First-principles data

| compound | space group | theory | result |
|---|---|---|---|
| CsCN | R3m | r²SCAN+rVV10 | hole mass in the heaviest direction 6.02 mₑ; holes' distance to the next band at their edge 2.07 eV; electrons' least distance to the next band, among the states near their edge 0.00 eV; least vertical distance from the holes' band to the next, near its edge 1.58 eV |
| WTiO₄ | C2/m | r²SCAN, from the optical spectrum | plasma energy of the free electrons 1.88 eV |
| SrS₃ | Aea2 | r2SCAN | volume 25.2 Å³ per atom |
| Hg₆Sb₂OF₁₂ | P1 | r2SCAN | formation energy -1.75 eV per atom |